formula  experimental value  theory  calculated smallest direct gap [eV]
rocksalt potassium fluoride  band gap 10.7 eV (rocksalt)  HSE06@PBE  8.412